beta-iron(II) sulphate, neutral H_i center, calculated in a cell of 48 atoms
functional: DFT-r2SCAN
maximum atomic displacement in the host lattice: 0.231 Å

NbVFe2 in P4/mmm
functional: OFR2
theoretical E_gap: 0.00 eV

Li4Sn2SO5 in Cm
functional: DFT-PBEsol
conduction-band effective mass: 0.44 m0

ordered Mg0.75Zn0.25O in P-43m, neutral V_Zn center, 32-atom simulation cell, with respect to the elemental phases
functional: DFT (LDA)
ΔEf: 7.22 eV

(0001)-oriented Rh2In3 surface in P-3m1, 5.5 Å thick film
functional: DFT-PBEsol
γ_surf: 1.10 J/m^2

LaRh2Zn5 in Immm
functional: PET-MAD-S 1.6 (machine-learned potential)
ΔHf: -0.45 eV atom⁻¹

CuGe in P63/mmc, neutral Cu-on-Ge antisite, 32-atom cell
functional: r2SCAN+SOC
DOS within ~0.4 eV of EF: 0.311 states/eV per atom

PtAl4Si in P4/mmm
functional: r2SCAN+rVV10
DOS within ~0.4 eV of EF: 0.266 states/eV per atom

Heusler YAu2In in Fm-3m, (110) surface, 9.7 Å film
functional: DFT-r2SCAN
work function Φ: 3.89 eV

(001)-oriented Ru4Ni surface in Immm, 13.1 Å thick film
functional: DFT-r2SCAN
work function Φ: 4.44 eV

Ag2HgSiS3Se in Cm, (010) surface, 3.9 Å film
functional: DFT-r2SCAN
electron affinity: 4.98 eV

(110)-oriented Sc2ZrPd surface in P4/mmm, 4.6 Å thick film
functional: HISS
remark: doubtful: it includes the strain energy of another functional's geometry
γ_surf: 1.25 J/m^2

Sc5CN4 in I4/m, (110) surface, 10.1 Å film
functional: DFT-HSE06
remark: doubtful: it includes the strain energy of another functional's geometry
γ_surf: 1.96 J/m^2

Ba2Ir3O8 in C2/m
functional: DFT-HSE06
remark: doubtful: the average over energy may be far from the value at the Fermi level itself, and can even change the other way
DOS within ~0.4 eV of EF: 0.220 states/eV per atom

LaAg4Sn in F-43m, neutral Sn vacancy, 24-atom cell, from the pure elements
functional: DFT-HSE06
remark: doubtful: it includes the strain energy of another functional's geometry
ΔEf: 0.32 eV

Ca2YZn3, (110) film, about 8 Å thick
functional: DFT-PBEsol
DOS within ~0.2 eV of EF: 1.013 states/eV per atom

BaLaNiO4 in Cmcm
functional: r2SCAN-L
remark: doubtful: it includes the strain energy of another functional's geometry
ΔHf: -2.52 eV atom⁻¹

(100)-oriented UAsTe surface in P4/nmm, 8.1 Å thick film
functional: PBEsol+SOC
γ_surf: 1.01 J/m^2

GaAlBi2 in R3m, neutral Bi vacancy (next to 3 Al and 1 Ga), 28-atom cell
functional: DFT-PBEsol
DOS within ~0.4 eV of EF: 0.363 states/eV per atom

(11-20)-oriented AlSiCN surface in P3m1, 9.3 Å thick film
functional: HSEsol
theoretical E_gap: 3.10 eV

ordered In0.25Ga0.125Al0.625N in Cm
functional: r2SCAN+D3(BJ)
theoretical widest band gap in the vicinity of the Fermi level: 2.351 eV
theoretical energy gap between occupied and unoccupied states: 2.351 eV

La3Zn8In3 in C2/m, neutral O_i center, 28-atom simulation cell, with respect to the elemental phases
functional: r2SCAN+D3(BJ)
remark: doubtful: it includes the strain energy of another functional's geometry
ΔEf: -3.16 eV

TaNbN in P21/m
functional: TM
DOS within ~0.2 eV of EF: 0.411 states/eV per atom

Ba2Y2Bi2S in I4/mmm, (100) surface, 12.9 Å film
functional: DFT-r2SCAN
average nearest-neighbor distance: 2.955 Å
slab thickness between the outermost nuclei: 10.86 Å
shortest nearest-neighbor distance: 2.585 Å